| Compound | Space group | Case | Theory | Remark | Result |
|---|---|---|---|---|---|
| BaPdIn(10-10) slab | P-62m, no. 189 | 13.4 Å film | PBEsol | - | surface energy 0.66 J/m² |
| VPt6Pd | P4/mmm, no. 123 | Vac_Pt^× defect (next to 2 Pd, 8 Pt and 2 V), 32-atom cell, from the pure elements | r²SCAN | - | formation energy 1.36 eV |
| WMo3S3Se5 | Pm, no. 6 | - | rev-vdW-DF2 | - | calculated widest gap near the Fermi level 0.784 eV; calculated gap between filled and empty levels 0.784 eV |
| Ca3Zn2Ga9 | C2/m, no. 12 | Ba_Ca defect (12-fold site), 1 in 6 | r²SCAN | - | lattice constant a 13.61 Å; lattice constant b 9.869 Å; lattice constant c 4.321 Å; mean distance from the doped site to its 12 nearest neighbours 3.314 Å; change in volume per atom 3.243 % |
| MgNi2Ga(110) slab | P4/mmm, no. 123 | 8.3 Å film | LDA | doubtful: it includes the strain energy of another functional's geometry | surface energy 1.43 J/m² |
| Cd2HgZn2S5(010) slab | Cm, no. 8 | 4.0 Å film | HSEsol | - | calculated smallest direct gap 3.024 eV |
| Cs2OsO2Cl4(100) slab | I4/mmm, no. 139 | 14.4 Å film | HISS | - | calculated smallest direct gap 4.012 eV |
| TaVN | P3m1 | (11-20) surface, 6.0 Å film | r2SCAN+SOC | doubtful: it includes the strain energy of another functional's geometry | surface energy 2.97 J/m² |
| Ti2C(100) slab | Pnma, no. 62 | 5.0 Å film | PBEsol | - | surface energy 2.75 J/m² |
| TiAl8(001) slab | I4/mmm, no. 139 | 3.9 Å film | r²SCAN | doubtful | density of states within about 0.2 eV of the Fermi level 0.549 states/eV per atom |
| AuAg4In | P3m1 | (11-20) surface, 8.9 Å film | LDA | doubtful | density of states within about 0.2 eV of the Fermi level 0.358 states/eV per atom |
| AgAl(0001) slab | P6_3/m, no. 176 | 9.4 Å film | r²SCAN | - | work function 4.29 eV |
| VW3CN3 | P3m1, no. 156 | N_i^× defect, 32-atom cell, from the pure elements | PBEsol | - | formation energy 3.49 eV |
| LaAg4 | Cmcm, no. 63 | - | r²SCAN | - | density 8.316 g/cm³; mean distance to the nearest neighbour 2.800 Å; lattice constant a 6.968 Å; lattice constant b 10.90 Å; lattice constant c 5.999 Å; mean distance from Ag to its 5 nearest neighbours 2.746 Å |
| La5Pb2O12 | C2/m, no. 12 | - | HSE06 | - | volume 16.3 Å³ per atom |
| BPSe4 | I-4, no. 82 | Se_B^× defect, 30-atom cell | r²SCAN | - | mean outward shift of the defect site's first shell of neighbours 0.498 Å; largest shift of a host atom 0.558 Å |
| RuCo2Cu | I-4m2, no. 119 | - | HSE06 | - | calculated band gap 0.00 eV |
| CrPt(101) slab | P4/mmm, no. 123 | 10.8 Å film | MACE-MPA-0 (machine-learned potential) | not the ground state | surface energy 1.71 J/m² |
| Cu2ZnGeTe2Se2 | Fmm2, no. 42 | - | PET-MAD-S 1.6 (machine-learned potential) | - | volume 24.5 Å³ per atom |
| Pd2InO4 | I4_1/a, no. 88 | - | mBEEF | - | density of states within about 0.4 eV of the Fermi level 0.203 states/eV per atom |
| YSc4InN6 | Pm | neutral Sc vacancy (site 4 of 4), 24-atom cell, from the pure elements | SevenNet-0 (machine-learned potential) | - | formation energy 8.22 eV |
| In2Ga2As3Sb | Pmm2, no. 25 | Sb_Ga^× defect (next to 2 As and 2 Sb), 32-atom cell, from the pure elements | SCAN+rVV10 | doubtful: it includes the strain energy of another functional's geometry | formation energy 1.57 eV |
| LaNi4Zn2 | I4/mmm | - | MACE-MPA-0 (machine-learned potential) | - | elastic constant C44 39.45 GPa; Poisson's ratio (Hill average) 0.332; longitudinal speed of sound in a polycrystal 4.398 km/s; transverse speed of sound in a polycrystal 2.204 km/s; elastic Debye temperature 300.8 K |
| Na2MgSnSe4 | I-4, no. 82 | - | r²SCAN | - | calculated smallest direct gap 2.270 eV |